Q: What does PET-MAD-S 1.6 (machine-learned potential) give for a cubic BaCl2(111) slab (Fm-3m, no. 225) (4.2 Å film)?
A: The surface energy is 0.24 J m⁻².

Q: What does DFT (LDA) give for the (001) surface of V2Cl (C222) (11.5 Å film)?
A: The work function φ is 4.88 eV.

Q: What does optB88-vdW give for a neutral Sb-site vacancy in Ba2BiSb2 (C2/m, no. 12) (25-atom cell, from the pure elements)?
A: The E_f is 0.84 eV.

Task: estimate the rigid-ion Morse (force field) result for a rock-salt NiO(110) slab (7.3 Å film) (remark: not the ground state).
Answer: surface energy 2.07 J m⁻²